First-principles data

YS2 (space group C2/m) by revM11 → theoretical band gap 7.94 eV
WSi (space group P4/nmm) by r²SCAN → density of states within about 0.2 eV of the Fermi level 0.229 states/eV per atom, mean Fermi velocity 5.005 10⁵ m/s, shear modulus (Hill average) 175.7 GPa, Young's modulus (Hill average) 428.8 GPa, elastic constant C11 398.9 GPa, elastic constant C12 172.2 GPa
ordered Mg0.2Zn0.8O (space group Immm) by MACE-MPA-0+D3(BJ) (machine-learned potential) → formation energy -1.78 eV per atom
zinc-blende CoN by PBEsol+DMFT → largest lasting moment of a d shell in the paramagnet 0.298 μB, largest instantaneous moment of a d shell 1.643 μB, mass enhancement of the quasiparticles 1.466
TaFeGa5 (space group P4/mmm), ε_biax = -0.75% in the (001) plane by optPBE-vdW (remark: doubtful: the k-mesh, or the interpolation on it, may be too coarse) → density of states within about 0.2 eV of the Fermi level 0.489 states/eV per atom
ordered Mg0.125Zn0.875Te (space group I-42m) by r2SCAN0 → theoretical band gap 3.19 eV
MgNi5Sn (space group P4/mmm) by rVV10 → lowest optical phonon at the zone centre (negative if imaginary) 95.96 cm⁻¹
VZrPt2S8 (space group P3m1) by rev-vdW-DF2 → volume 19.1 Å³ per atom
La3GeS2 (space group C2/m), Immm atomic arrangement by r²SCAN → density of states within about 0.4 eV of the Fermi level 0.339 states/eV per atom
cinnabar-type HgSe (space group P3221), at 0.5 gigapascals by rev-vdW-DF2 → mean electron effective mass 1.34 electron masses [experiment: HgSe (F-43m) at ambient pressure: electron mass = 0.03 m_e (density-of-states)]
Tl4AsP3S8Se8 (space group C2), on the lattice of In4AsP3S8Se8 by GGA-PBEsol → hole mass (harmonic mean over directions) 0.518 m_e
IrCo2Cu2Al (space group Imm2), at 3 gigapascals by GGA-PBEsol → density of states within about 0.2 eV of the Fermi level 1.039 states/eV per atom, spin polarisation near the Fermi level -45.96 %, largest spin moment on one atom 1.201 μB
Hf2ZrMoO8 (space group P-42m) by GGA-PBEsol → formation energy -3.13 eV per atom
Ti2Nb3Ru5 (space group P4/mmm), at 2.5 gigapascals by HSE → density of states within about 0.2 eV of the Fermi level 0.681 states/eV per atom
ZrSnSSe3 (space group Cm) by r2SCAN+D3(BJ)-ATM → formation energy -0.99 eV per atom
CaGaAlSe2TeS (space group P1) by r²SCAN → theoretical smallest direct gap 2.453 eV
Pt2NiCu2Al5 (space group Cm) by HSEsol → theoretical band gap 0.00 eV
Ca2NiSi3 (space group P-62m) by PET-OMat-S (machine-learned potential) → lowest optical phonon at the zone centre (negative if imaginary) 71.12 cm⁻¹
FeAuBi4 (space group P2/m) by r²SCAN → net magnetic moment 0.31 μB per atom
Pb3SnSeTe2S (space group Pmm2), ε_biax = +1.6% in the (001) plane by r²SCAN → volume 31.7 Å³ per atom
NiCu2Sn4 (space group C2/m) by r²SCAN → formation energy -0.02 eV per atom
SrGa2As2 (space group R-3m) by DFT-LDA → volume 23.6 Å³ per atom
MgSc2Fe (space group P4/mmm), +2% biaxial strain in (001), no Poisson relaxation by GGA-PBEsol → theoretical band gap 0.00 eV
AgAlGeO4 (space group I-4) by HSE → theoretical smallest direct gap 2.488 eV